With rVV10, we obtain for Pd2Te2IBr3 (space group Pm) a mean atomic volume of 28 Å³/atom.

Calculations on AuCuF6 (space group R-3) with PET-MAD-S 1.6 (machine-learned potential) yield a mean atomic volume of 14 Å³/atom.